crystal, symmetry, case, method, substitution energy [eV]
In2Al2N3Sb, Pm, "O substituting for N (site 3 of 6), 1 in 12", PBEsol, -2.5